DFT results

AlGa$_5$P$_2$As$_4$ (R3) by r2SCAN meta-GGA -> effective mass of electrons 0.14 m_e
magnesium tin telluride (MgSnTe$_2$) (R-3m) by PET-OMAD-S (machine-learned potential) -> volume 28.4 Å³/atom
Mg$_2$PI (R3m) by DFT (PBEsol) (remark: doubtful: the cell is unstable against strain in DFT) -> elastic modulus C$_{11}$ 87.50 GPa, elastic modulus C$_{12}$ 26.37 GPa, elastic modulus C$_{13}$ 2.18 GPa, elastic modulus C$_{33}$ 62.34 GPa, elastic modulus C$_{44}$ -60.16 GPa
Ga$_2$Ti$_6$BC (Fm-3m) by HSE06 hybrid DFT -> calculated E$_{gap}$ 0.00 eV
Ag$_2$CaGeS$_4$ (I222), +1.5% [100] uniaxial strain by r2SCAN meta-GGA -> lowest Γ-point phonon frequency excluding acoustic modes (imaginary reported as negative) 51.37 cm^-1
indium gallium telluride (InGaTe$_2$) (P3m1), -1.2% equibiaxial strain in (0001) by r2SCAN+D3(BJ) -> calculated smallest valence-to-conduction band gap at the same k-point 0.920 eV
FeB-type CuLa by DFT (PBEsol) -> volume 23.5 Å³/atom
indium tin telluride (In$_2$SnTe$_5$) (P1) by HISS -> effective mass of electrons 0.44 m_e